DFT results

rhombohedral B<sub>2</sub>O<sub>6</sub>PbSn (R-3), +1% uniaxial strain parallel to [0001] / optPBE-vdW / V/N: 12.6 Å³ per atom